Computed values

crystal, functional, remark, result, experimental value
cubic Ag(110) on top of rhombohedral NaHF2(01-12), r2SCAN+rVV10 with HSE06 band edges, this method failed a lab check: a barrier's change between two metals on one substrate, Schottky barrier to the conduction band 3.29 eV; Schottky barrier to the valence band 6.12 eV, -
cubic Nb(110) on top of monoclinic SrGa4O7(001), r2SCAN+rVV10 with HSE06 band edges, this method failed a lab check: a barrier's change between two metals on one substrate, Schottky barrier to the conduction band 0.288 eV; Schottky barrier to the valence band 4.09 eV, -
cubic Al(100) on top of tetragonal Mg2NF(001), r2SCAN+rVV10 with HSE06 band edges, this method failed a lab check: a barrier's change between two metals on one substrate, Schottky barrier to the conduction band 1.46 eV; Schottky barrier to the valence band 2.21 eV, -
hexagonal Er(0001) on top of monoclinic Y2Si2O7(010), r2SCAN+rVV10 with HSE06 band edges, this method failed a lab check: a barrier's change between two metals on one substrate; 4f levels left out, Schottky barrier to the conduction band 1.76 eV; Schottky barrier to the valence band 4.86 eV, -
film of PdIn on InAlP2(001), r2SCAN with HSE06 band edges, this method failed a lab check: a barrier's change between two contacts on one III–V crystal; this method failed a lab check: a barrier's change between two nitrides or other such compounds on Si or Ge, Schottky barrier to the conduction band 1.28 eV; Schottky barrier to the valence band 0.955 eV, -
film of TiSi2 on ZnSe(001), r2SCAN with HSE06 band edges, this method failed a lab check: a barrier's change between two contacts on one III–V crystal; this method failed a lab check: a barrier's change between two nitrides or other such compounds on Si or Ge, Schottky barrier to the conduction band 0.805 eV; Schottky barrier to the valence band 1.49 eV, -
cubic Ir(110) on top of trigonal Te(10-10), r2SCAN+rVV10 with HSE06 band edges, this method failed a lab check: a barrier's change between two metals on one substrate, Schottky barrier to the conduction band 0.509 eV; Schottky barrier to the valence band -0.0975 eV, -
cubic Ac(111) on top of rhombohedral RbLuSe2(0001), r2SCAN+rVV10 with HSE06 band edges, this method failed a lab check: a barrier's change between two metals on one substrate, Schottky barrier to the conduction band 2.58 eV; Schottky barrier to the valence band 0.0722 eV, -
Pm-3m ScPd3(110) on Pnma Na2S5(110), r2SCAN+rVV10 with HSE06 band edges, this method failed a lab check: a barrier's change between two metals on one substrate, Schottky barrier to the conduction band 1.45 eV; Schottky barrier to the valence band 1.33 eV, -
cubic Ag(110) on top of orthorhombic SrCaGe(001), r2SCAN+rVV10 with HSE06 band edges, this method failed a lab check: a barrier's change between two metals on one substrate, Schottky barrier to the conduction band 0.643 eV; Schottky barrier to the valence band 0.213 eV, -
Ru(0001) on TiO2-ended BaTiO3(001) (cubic perovskite structure), r2SCAN+rVV10 with HSE06 band edges, -, Schottky barrier to the conduction band 0.204 eV, -
Fm-3m Ni(100) on P4/ncc Sr3SiO5(100), r2SCAN+rVV10 with HSE06 band edges, this method failed a lab check: a barrier's change between two metals on one substrate, Schottky barrier to the conduction band 3.28 eV; Schottky barrier to the valence band 2.33 eV, -
orthorhombic TaB(010) on top of cubic KCl(100), r2SCAN+rVV10 with HSE06 band edges, this method failed a lab check: a barrier's change between two metals on one substrate, Schottky barrier to the conduction band 1.48 eV; Schottky barrier to the valence band 5.12 eV, -
Al on GaAs(110), r2SCAN with HSE06 band edges, this method failed a lab check: a barrier's change between two contacts on one III–V crystal; this method failed a lab check: a barrier's change between two nitrides or other such compounds on Si or Ge, Schottky barrier to the conduction band 0.625 eV; Schottky barrier to the valence band 0.600 eV, "Al on GaAs: Schottky barrier for electrons = 0.8 eV (single crystal, (110) face, n-type, clean surface, internal photoemission), Schottky barrier for holes = 0.62 eV (interface Fermi level relative to valence-band maximum)"
cubic LaBi(100) on top of cubic RuGe(100), r2SCAN+rVV10 with HSE06 band edges, this method failed a lab check: a barrier's change between two metals on one substrate, Schottky barrier to the conduction band 0.344 eV; Schottky barrier to the valence band 0.206 eV, -
HfB2 on GaSb(001), r2SCAN with HSE06 band edges, this method failed a lab check: a barrier's change between two contacts on one III–V crystal; this method failed a lab check: a barrier's change between two nitrides or other such compounds on Si or Ge, Schottky barrier to the conduction band 0.499 eV; Schottky barrier to the valence band 0.0382 eV, -
"cubic TiRu(110) on top of rhombohedral RbDyO2(10-14), coincidence cell 2", r2SCAN+rVV10 with HSE06 band edges, this method failed a lab check: a barrier's change between two metals on one substrate; 4f levels left out, Schottky barrier to the conduction band 1.23 eV; Schottky barrier to the valence band 3.81 eV, -
hexagonal WC(10-10) on top of cubic GaAs(100), r2SCAN+rVV10 with HSE06 band edges, this method failed a lab check: a barrier's change between two metals on one substrate, Schottky barrier to the conduction band 1.00 eV; Schottky barrier to the valence band 0.302 eV, -
hexagonal NbSe2(0001) on top of SiC(110) [F-43m], r2SCAN+rVV10 with HSE06 band edges, this method failed a lab check: a barrier's change between two metals on one substrate, Schottky barrier to the conduction band 1.01 eV; Schottky barrier to the valence band 1.22 eV, -
rhombohedral Ni3Se2(10-11) on top of orthorhombic RuSb2(101), r2SCAN+rVV10 with HSE06 band edges, this method failed a lab check: a barrier's change between two metals on one substrate, Schottky barrier to the conduction band 0.269 eV; Schottky barrier to the valence band 0.252 eV, -
Fm-3m Al(100) on Fm-3m Ba2MgWO6(100), r2SCAN+rVV10 with HSE06 band edges, this method failed a lab check: a barrier's change between two metals on one substrate, Schottky barrier to the conduction band 0.915 eV; Schottky barrier to the valence band 3.37 eV, -
1L-MoSSe (Se side down) contacted by Ir(100), r2SCAN+rVV10 with HSE06 band edges, "this method failed a lab check: a barrier's change between two contacts, against spectra", Schottky barrier to the conduction band 0.974 eV; Schottky barrier to the valence band 0.973 eV, -
tetragonal Hf5Te4(110) on top of tetragonal InGaSb2(100) [zincblende (110)], r2SCAN+rVV10 with HSE06 band edges, this method failed a lab check: a barrier's change between two metals on one substrate, Schottky barrier to the conduction band 0.00891 eV; Schottky barrier to the valence band 0.104 eV, -
film of Ag on AlAs(110), r2SCAN with HSE06 band edges, this method failed a lab check: a barrier's change between two contacts on one III–V crystal; this method failed a lab check: a barrier's change between two nitrides or other such compounds on Si or Ge, Schottky barrier to the conduction band 0.998 eV; Schottky barrier to the valence band 0.994 eV, -